DFT results

PBE0@PBE run on Al₂GaP₂N in Imm2, (100) surface plane, 7.2 Å slab finished: ionization energy = 6.11 eV
r²SCAN+rVV10 run on ScAlN2 in Pna21, (010) surface, 3.4 Å film finished: ionization energy = 4.48 eV
DFT-PBEsol run on w-boron nitride, (112̄0) surface plane, 12.7 Å slab finished: ionization energy = 6.72 eV
vdW-DF-cx run on magnesium indium selenide in R3̄m, two-dimensional (2D) nanosheet, 2 layers thick finished: ionization energy = 5.26 eV